DFT results

ThNH (space group F-43m) by DFT (r2SCAN) => theoretical band gap 2.7 eV
La$_{2}$IrPdGe$_{4}$ (lanthanum iridium palladium germanide) (space group Amm2) by DFT (r2SCAN) => worst-axis ρ$_{0λ}$ 47.6 ×10⁻¹⁶ Ω m²
ScZrIrPd intermetallic (space group F$\bar{4}$3m) by DFT (r2SCAN) => imaginary part of the interband dielectric function at 0.5 eV 45, imaginary part of the interband dielectric function at 0.75 eV 49, imaginary part of the interband dielectric function at 1 eV 40, imaginary part of the interband dielectric function at 1.25 eV 22, imaginary part of the interband dielectric function at 1.5 eV 18, imaginary part of the interband dielectric function at 2 eV 11
Ta4Nb3Fe (space group P4/mmm) by DFT (r2SCAN) => real part of the dielectric function at 633 nm -7.2, optical dielectric constant (imaginary part, 633 nm) 19